Formula, Symmetry, Method, Width of the energy range where the principal components of Re ε differ in sign [eV], ⟨ε_2^inter⟩ (800–2500 nm)
sodium rhodium phosphide (Na2RhP2), "P4/mbm, tetragonal", DFT (r2SCAN), 0.08, 3.8
Ni-Sn compound Ni7Sn3, "C2/m, monoclinic", DFT (r2SCAN), 0.00, 45
KBaAg2Te4, I4mm, r2SCAN+rVV10, 1.70, 2.8
LaY3B24, P4/mmm, DFT (r2SCAN), 0.00, 2.1
terbium nickel boride (TbNi2B2), "C2/c, monoclinic", DFT (r2SCAN), 0.00, 33
Zr-Cu-Al compound ZrCu7Al5, "Imm2, orthorhombic", DFT (r2SCAN), 0.00, 42
Ta-V-W compound TaV2W2, "R-3m, rhombohedral", DFT (r2SCAN), 0.00, 53
Ca-La-Ga compound CaLa2Ga3, "P4/mmm, tetragonal", DFT (r2SCAN), 0.00, 33
CaNiIr2Ga4, R-3m, DFT (r2SCAN), 0.00, 28
La-Cu-Ag compound La5Cu4Ag, "P4/mmm, tetragonal", DFT (r2SCAN), 0.00, 21
Ni-Rh-Sn compound NiRhSn2, "Pnnm, orthorhombic", DFT (r2SCAN), 0.00, 30
Ba-Pd-Al compound BaPd2Al2, "I4/mmm, tetragonal", DFT (r2SCAN), 0.00, 37